Simulation summary

* intermetallic PtNiCuAl₃ (No. 156): LDA DOS within ~0.2 eV of E_F 0.240 states/eV per atom
* Sc₂SiTe (No. 166), +2% equibiaxial strain in (10-10): v2-sregTM DOS within ~0.2 eV of E_F 0.189 states/eV per atom, mean Fermi speed 5.220 10⁵ m/s
* tantalum niobium nitride (TaNb₄N₅) (No. 187): HSE06 DOS within ~0.2 eV of E_F 0.027 states/eV per atom, polycrystalline shear modulus in the Voigt-Reuss-Hill approximation 257.1 GPa, VRH Young's modulus 621.9 GPa, c11 668.8 GPa, c12 216.1 GPa, c13 141.2 GPa
* intermetallic BaPdZn₂In (No. 44), under 2 GPa: PBEsol DOS within ~0.2 eV of E_F 0.542 states/eV per atom